Calculated properties

At the r2SCAN+rVV10 with HSE06 band edges level, phosphorene monolayer in contact with TiSe2 (remark: this method failed a lab check: a barrier's change between two contacts, against spectra) shows a barrier height Φ_Bn of 1.26 eV and a barrier height Φ_Bp of 0.256 eV. According to r2SCAN+rVV10 with HSE06 band edges, RuO2(101) [P42/mnm]/MgB4(001) [Pnma] (remark: this method failed a lab check: a barrier's change between two metals on one substrate) has a barrier height Φ_Bn of 0.811 eV and a barrier height Φ_Bp of -0.137 eV. At the r2SCAN with hybrid band edges level, the interface between SiO1.22N0.52 and 4H-SiC (remark: a learned potential made the glass; this method failed a lab check: barrier for electrons) shows a conduction band step from 4H-SiC to SiO1.22N0.52 of 2.46 eV. According to r2SCAN+rVV10 with HSE06 band edges, Ag(100) [Fm-3m]/CaHBr(001) [P4/nmm] (remark: this method failed a lab check: a barrier's change between two metals on one substrate) has a barrier height Φ_Bn of 1.41 eV and a barrier height Φ_Bp of 3.75 eV. At the r2SCAN+rVV10 with HSE06 band edges level, monolayer GaSe on Au(111) (remark: this method failed a lab check: a barrier's change between two contacts, against spectra) shows a barrier height Φ_Bn of 1.08 eV and a barrier height Φ_Bp of 1.91 eV. According to r2SCAN+rVV10 with HSE06 band edges, the RuAl(110)/YF3(001) (β-YF3 type) interface has a barrier height Φ_Bn of 4.16 eV. According to r2SCAN+rVV10 with HSE06 band edges, CuAl2(110) [I4/mcm]/Nb2O5(100) [C2/c] (remark: this method failed a lab check: a barrier's change between two metals on one substrate) has a barrier height Φ_Bn of 0.315 eV and a barrier height Φ_Bp of 3.79 eV. According to r2SCAN+rVV10 with HSE06 band edges, WSe2 monolayer in contact with TiS2 (remark: this method failed a lab check: a barrier's change between two contacts, against spectra) has a barrier height Φ_Bn of 1.87 eV and a barrier height Φ_Bp of -0.123 eV. At the r2SCAN+rVV10 with HSE06 band edges level, P-3m1 TiTe2(0001) on I41/a NbO2(101) (remark: this method failed a lab check: a barrier's change between two metals on one substrate) shows a barrier height Φ_Bn of 0.313 eV and a barrier height Φ_Bp of 1.20 eV. According to r2SCAN+rVV10 with HSE06 band edges, Fm-3m Au(110) on Pbcn CaB2O4(001) (remark: this method failed a lab check: a barrier's change between two metals on one substrate) has a barrier height Φ_Bn of 3.82 eV and a barrier height Φ_Bp of 3.40 eV. According to r2SCAN+rVV10 with HSE06 band edges, Mo2N(101) [I41/amd]/Ta2O5(110) [C2/c] (remark: this method failed a lab check: a barrier's change between two metals on one substrate) has a barrier height Φ_Bn of 0.768 eV and a barrier height Φ_Bp of 3.92 eV. At the r2SCAN+rVV10 with HSE06 band edges level, ZrS3 monolayer in contact with VSe2 (remark: this method failed a lab check: a barrier's change between two contacts, against spectra) shows a barrier height Φ_Bn of 0.511 eV and a barrier height Φ_Bp of 1.51 eV. According to r2SCAN+rVV10 with HSE06 band edges, HfN(100) [Fm-3m]/Rb2HgO2(001) [I4/mmm] (remark: this method failed a lab check: a barrier's change between two metals on one substrate) has a barrier height Φ_Bn of 0.910 eV and a barrier height Φ_Bp of 2.48 eV. At the r2SCAN+rVV10 with HSE06 band edges level, Cmcm TiSi2(021) on Pnma YAlO3(001) (remark: this method failed a lab check: a barrier's change between two metals on one substrate) shows a barrier height Φ_Bn of 3.27 eV and a barrier height Φ_Bp of 4.09 eV. At the r2SCAN+rVV10 with HSE06 band edges level, ScGe(111) [Cmcm]/Y2GeO5(20-1) [C2/c] (remark: this method failed a lab check: a barrier's change between two metals on one substrate) shows a barrier height Φ_Bn of 1.27 eV and a barrier height Φ_Bp of 4.60 eV. At the r2SCAN+rVV10 with HSE06 band edges level, P6/mmm MgB2(10-11) on R3m RbIO3(11-20) (remark: this method failed a lab check: a barrier's change between two metals on one substrate) shows a barrier height Φ_Bn of 2.08 eV and a barrier height Φ_Bp of 1.51 eV.